First-principles data

When Fe2 Hf1 O1 in Cmmm, No. 65 (++− spin pattern) is calculated with AM05, the net magnetic moment μ is 0.42 Bohr magnetons per atom.
We ran HSE06 on InAl3As2P2 in P3m1 and found that its calculated minimum vertical band gap is 2.404 eV and its hole effective mass (harmonic mean over directions) is 0.327 mₑ.
When Rh7 Ti1 in Fm3̄m, No. 225 (+2% equibiaxial strain in (110), other strain components zero) is calculated with PBEsol (remark: doubtful: the k-mesh, or the interpolation on it, may be too coarse), the density of states within about 0.2 eV of the Fermi energy is 0.930 states/eV per atom.
When Au1 Ba2 N1 in R3m, No. 160 is calculated with r²SCAN+D3(BJ), the calculated minimum vertical band gap is 1.084 eV.